clean W(110) vs. a-Si3N4 bearing 4.3 NH2/nm² and 4.3 NH/nm², initial uptake of (tert-butylimido)tris(dimethylamido)tantalum with no inhibitor, at 10 Pa precursor
functional: transition-state theory on optB88-vdW//r²SCAN+rVV10 (no better than guessing on published processes)
remark: r2SCAN+rVV10 missed its lab check on sticking probabilities; first steps on ideal surfaces, not a film's selectivity; one patch of a glass that a learned potential made; the slab has a lower form; this approach missed its lab check on selectivity; uptake on W(110) may be too high
log10 of the uptake rate on W(110) over that on Si3N4 (150 °C): 0.0
log10 of the uptake rate on W(110) over that on Si3N4 (250 °C): 0.8
log10 of the uptake rate on W(110) over that on Si3N4 (350 °C): 1.9